Task: estimate the r²SCAN result for Nb2S5 (C2/m).
Answer: enthalpy of formation -0.80 eV atom⁻¹

Task: estimate the DFT-LDA result for Ta2SiGe (Cmmm).
Answer: enthalpy of formation -0.20 eV atom⁻¹